At the DFT-r2SCAN level, LiNbFeCoP2 (P-4m2) shows a V/N of 12.9 Å^3/atom.